isolated slab of 8 cation layers cleaved from bulk α-Al2O3 (corundum, R-3c) along the (10-10) plane, indexed on a 4.8 × 4.8 × 13.0 Å cell, 2×1 cell, bare, doped with 2 Mg for Al and 1 O vacancy per 123 Å² cell, dopants in the second cation layer; r²SCAN+rVV10 (remark: not checked against measurements; includes a move of the O vacancy to the surface); solution energy (taking up rock-salt MgO and giving off corundum) 0.286 eV per Mg; change in vacuum-level offset upon doping (face nearer the dopants minus far face) 0.10 eV
isolated slab with 6 metal-atom layers built from bulk P42/nmc HfO2 in the (101) orientation, indexed with a = 3.6 Å, b = 3.6 Å, c = 5.2 Å, no adsorbates, Mg-doped in the first cation layer, 1 Mg on Hf sites and 1 O vacancy per 45 Å² cell; LDA on r²SCAN+rVV10 geometries (remark: not checked against measurements; includes the doped film's leaving its phase); solution energy (taking up rock-salt MgO and giving off monoclinic HfO2) -0.560 eV per Mg; change in vacuum-level offset upon doping (face nearer the dopants minus far face) 1.79 eV